DFT results

When the neutral Sr vacancy (10-fold site) in Cr2Sr3O8 [R-3m] (pure-element reservoirs, 26-atom supercell) is calculated with DFT-PBEsol, the E_form is 4.4 eV. We ran DFT (LDA) on a neutral P self-interstitial in Ni2YGeP [I4mm] (pure-element reservoirs, 25-atom supercell) (remark: doubtful: it includes the strain energy of another functional's geometry) and found that its E_form is 2.3 eV. When the neutral Sc vacancy in InPt2Sc2 [P4/mbm] (pure-element reservoirs, 30-atom supercell) is calculated with DFT (r2SCAN), the E_form is 3.6 eV. We ran hybrid DFT (HSE06) on neutral Fe on the Si site in FeZr6Si2 [P31m] (pure-element reservoirs, 27-atom supercell) (remark: doubtful: it includes the strain energy of another functional's geometry) and found that its E_form is 3.5 eV. We ran r²SCAN+SOC on neutral Al on the Ti site in AlPtMo5Ti [Pmm2] (pure-element reservoirs, 32-atom supercell) (remark: doubtful: it includes the strain energy of another functional's geometry) and found that its E_form is 0.6 eV. When neutral H at an interstitial site in AlIrV6 [Pm-3] (pure-element reservoirs, 32-atom supercell) is calculated with hybrid DFT (HSE06) (remark: doubtful: it includes the strain energy of another functional's geometry), the E_form is -0.3 eV. We ran hybrid DFT (HSE06) on the neutral Y vacancy (site 1 of 2) in Ga4Au7Y3 [P-1] (pure-element reservoirs, 28-atom supercell) (remark: doubtful: it includes the strain energy of another functional's geometry) and found that its E_form is 3.0 eV. We ran DFT-PBEsol on a neutral Hg interstitial in BeCdHg6Se8 [P-42m] (32-atom cell, from the pure elements) and found that its E_form is 1.5 eV. When neutral Ge on the Si site (3-fold site) in Si6C5Ge [C222] (pure-element reservoirs, 72-atom supercell) is calculated with DFT (LDA) (remark: doubtful: it includes the strain energy of another functional's geometry), the E_form is 0.8 eV. When neutral Cu at an interstitial site in InScN2 [P1] (pure-element reservoirs, 24-atom supercell) is calculated with DFT (r2SCAN), the E_form is 3.3 eV. When neutral Si on the Sn site (site 1 of 2) in Sn3Si5 [P-4m2] (32-site supercell, μ_Sn at the Sn-rich limit) is calculated with DFT (LDA) (remark: doubtful: it includes the strain energy of another functional's geometry), the E_form is -0.3 eV. When the neutral Y vacancy (next to 10 Al, 2 Au, 3 Pd and 2 Y) in Al4AuPdY2 [Amm2] (pure-element reservoirs, 32-atom supercell) is calculated with PET-OMat-S (machine-learned potential), the E_form is 2.8 eV. When a neutral S self-interstitial in AgPd3S4 [P4_2/m] (pure-element reservoirs, 32-atom supercell) is calculated with GAM (remark: doubtful: it includes the strain energy of another functional's geometry), the E_form is 1.9 eV. We ran hybrid DFT (HSE06) on the neutral Ge vacancy in Rh3La2Ge [P6_3/mmc] (pure-element reservoirs, 36-atom supercell) (remark: doubtful: it includes the strain energy of another functional's geometry) and found that its E_form is 2.6 eV. When a neutral P-on-Fe antisite in Ta4FeP [P4/mcc] (24-atom cell, from the pure elements) is calculated with vdW-DF2 (remark: doubtful: it includes the strain energy of another functional's geometry), the E_form is -1.2 eV. We ran DFT (LDA) on a neutral H interstitial in Sc6ZnBi2 [P-62m] (27-atom cell, from the pure elements) (remark: doubtful: it includes the strain energy of another functional's geometry) and found that its E_form is -1.4 eV. We ran DFT-PBEsol on neutral Se on the Cl site in Ni3Se4O10Cl2 [C2/m] (pure-element reservoirs, 38-atom supercell) (remark: not the ground state) and found that its E_form is 1.7 eV. When neutral Zn on the Y site in Ga4ZnPt3Y2 [P-4m2] (pure-element reservoirs, 30-atom supercell) is calculated with PET-OMAD-S (machine-learned potential) (remark: doubtful: it relaxed to a cell whose proportions differ from the given one's by over 8%), the E_form is 3.1 eV. We ran DFT (r2SCAN) on the neutral Ge vacancy in WV6Ge [Pm-3] (pure-element reservoirs, 32-atom supercell) and found that its E_form is 5.0 eV. When the neutral Hf vacancy (3-fold site) in Hf2Cr2C3 [R3m] (pure-element reservoirs, 28-atom supercell) is calculated with DFT (r2SCAN) (remark: doubtful: it includes the strain energy of another functional's geometry), the E_form is 4.6 eV. When the neutral vanadium vacancy (site 2 of 4) in GaV8C4 [P-1] (pure-element reservoirs, 26-atom supercell) is calculated with r²SCAN+SOC (remark: doubtful: it includes the strain energy of another functional's geometry), the E_form is 3.5 eV. We ran DFT-PBEsol on the neutral Ag vacancy in Zn2AgHf2 [P4/mbm] (pure-element reservoirs, 30-atom supercell) and found that its E_form is 2.4 eV. We ran DFT (r2SCAN) on the neutral Ge vacancy (4-fold site) in Fe2Ge3 [P-4c2] (40-site supercell, μ_Ge at the Ge-rich limit) (remark: doubtful: the cells may be in different spin or electronic states, so their differences needn't come from the stated change) and found that its E_form is 0.5 eV. When the neutral Al vacancy (site 1 of 5) in Al9CoMo2 [P1] (pure-element reservoirs, 36-atom supercell) is calculated with r²SCAN+rVV10, the E_form is 1.6 eV.